Computed values

PBEsol gives CrPtNi6 (P4/mmm) a crystal density of 11.23 g/cm³, a mean nearest-neighbour distance of 2.453 Å, a lattice parameter a of 3.538 Å, a cell length c of 7.074 Å and a mean bond length between the Pt site and its 12 nearest neighbours of 2.546 Å.
r2SCAN predicts that tetragonal NbTi₂O₆ (niobium titanium oxide) (P4₂/mnm) has a crystal density of 4.802 g/cm³, a mean nearest-neighbour distance of 1.981 Å, a lattice parameter a of 4.682 Å, a cell length c of 8.981 Å and a mean bond length between the Ti site and its 6 nearest neighbours of 1.986 Å.